DFT results

InGaZnO₄ (amorphous, quench rate = 270 K/ps), 24 In atoms, undefected host, quenched structure no. 2 / r2SCAN (remark: such values missed their lab check, which had only other elements; a learned potential made the glass) / overall mean magnitude of the ¹¹⁵In NMR quadrupolar coupling C_Q 223 MHz / average absolute nuclear quadrupole coupling constant (C_Q) of ¹¹⁵In for the 11 sites with 5-fold oxygen coordination 228 MHz / average absolute nuclear quadrupole coupling constant (C_Q) of ¹¹⁵In for the 12 sites with 6-fold oxygen coordination 214 MHz